Simulation summary

r2SCAN predicts that La2Al2O (Fd-3m) has an energy of formation of -1.50 eV per atom. r2SCAN+rVV10 predicts that orthorhombic CdLiNaTe₂ (Cmc2₁) has a density of 4.81 g/cm³, an energy above competing phases of 37 meV/atom and a cohesive energy of 2.70 eV/atom.